* C-type Y2O3, Ag(i): r²SCAN (remark: the guest may have taken a host atom's site; this charge state isn't settled) Bader charge of the Ag atom (defect charge -2) -0.57 e